DFT results

Compound; Symmetry; Case; Theory; Remark; Result
MnFeCo₆Ga₄; I4/mmm, no. 139; -; LDA; doubtful: it includes the strain energy of another functional's geometry; heat of formation -0.21 eV per atom
MnP-type WP; Pnma; -; r²SCAN-L; -; average DOS within approximately ±0.4 eV of the Fermi level 0.462 states/eV per atom
Nb₃S; C2, no. 5; Se at the S position (SeS), site fraction 1/8; PBEsol; -; average DOS within approximately ±0.4 eV of the Fermi level 0.642 states/eV per atom
KLiTlSb; R3m; -; PET-OMAD-S (machine-learned potential); -; average volume per atom 31.2 Å^3/atom
NbCrN; P4/nmm; neutral B interstitial, 24-atom cell, from the pure elements; MACE-MPA-0 (machine-learned potential); -; E_form 0.94 eV
Mo₃Zn; Pm3̄n, no. 223; Cd at the Zn position (CdZn), site fraction 1/8; PBEsol; -; average DOS within approximately ±0.4 eV of the Fermi level 0.704 states/eV per atom
Mo₃Co₃Al₂; R32, no. 155; (101̄0) surface plane, 6.0 Å slab; HSE06; -; average DOS within approximately ±0.2 eV of the Fermi level 0.565 states/eV per atom
Y₂LuAlN; P4/mmm, no. 123; -; r2SCAN; -; "calculated density 6.213 g/cm³; nearest-neighbor distance averaged over all atoms 2.546 Å; avg. distance from Y to its 2 NNs 2.380 Å; avg. distance from Lu to its 2 NNs 2.323 Å"
vacancy-ordered double perovskite Cs2TeBr6; Fm-3m; (111) surface, 18.8 Å film; LDA; -; conduction band minimum below the vacuum level 4.03 eV
L12 TiRh₃; -; Y at the Rh position (YRh), site fraction 1/24; r2SCAN; -; substitution energy E_sub 1.07 eV
BaCa₂P₂; P3̄m1, no. 164; neutral Ba vacancy defect (VBa), 45-atom supercell; PBEsol+D3(BJ); -; "calculated maximum bandgap in the neighbourhood of the Fermi energy 1.533 eV; calculated energy gap between occupied and unoccupied states 0.000 eV"
BeHg₃S₄; P1, no. 1; Sb at the Hg position (SbHg) (site 3 of 3), site fraction 1/12; PBEsol; doubtful: it relaxed to a cell whose proportions differ from the given one's by over 8%; substitution energy E_sub 1.21 eV
HfTa2Ge2; P4/mbm; (100) surface, 3.5 Å film; LDA; -; average DOS within approximately ±0.2 eV of the Fermi level 1.206 states/eV per atom
Ge3Sb2Se2Te4; Cm; neutral Sb-on-Se antisite (site 1 of 2), 33-atom cell; HSE06; -; calculated energy gap between occupied and unoccupied states 0.000 eV
LaBi₃In₄O₁₂; Pm, no. 6; -; r2SCAN; -; "calculated density 8.476 g/cm³; nearest-neighbor distance averaged over all atoms 2.189 Å; unit-cell edge length a 5.634 Å; length of lattice vector b 8.179 Å; unit cell dimension c 6.026 Å; conventional unit-cell parameter β 90.70 deg"
WOF₃; Cmcm, no. 63; 2D slab, 2 monolayers; r²SCAN+rVV10; -; energy of cleavage 0.44 J m⁻²
Y₂Ag₂MgGa₂; C2/m, no. 12; -; r²SCAN+D3(BJ)-ATM+SOC; -; calculated bandgap energy 0.00 eV
BaCaCdSb2; Cmc21; (100) surface, 4.7 Å film; r2SCAN; -; conduction band minimum below the vacuum level 2.88 eV
SrNiO3; Pnma; (001) surface, 8.0 Å film; MACE-MPA-0 (machine-learned potential); doubtful; surface energy γ 1.02 J m⁻²
PH₄I; P4/nmm, no. 129; Ge at the P position (GeP), site fraction 1/8; rVV10; doubtful: the moment doesn't fit the electron count, so bands are partly filled on this k-mesh; "net spin magnetic moment per cell 0.853 Bohr magnetons; max. atomic spin moment m_s 0.068 Bohr magnetons"
Ag₄In; I4/m, no. 87; Li at the Ag position (LiAg), dopant: Li, 25%; r2SCAN; -; "unit-cell edge length a 6.572 Å; unit cell dimension c 4.074 Å; mean dopant-site bond length (CN = 12) 2.913 Å; volume change per atom -3.062 %"
Zr₅Si₃; Fmmm, no. 69; Ge at the Si position (GeSi) (9-fold site), site fraction 1/12; PBEsol; -; substitution energy E_sub 0.22 eV
Cu₂ZnGeS₂Se₂; P1, no. 1; -; HSE06; -; "unit-cell edge length a 5.456 Å; length of lattice vector b 5.445 Å; unit cell dimension c 6.701 Å; calculated density 4.950 g/cm³; nearest-neighbor distance averaged over all atoms 2.312 Å; avg. distance from Se to its 4 NNs 2.434 Å"
Rb2PdO2; Cmc21; K substituting for Rb (4-fold site), 1 in 12; r2SCAN; -; substitution energy E_sub -0.18 eV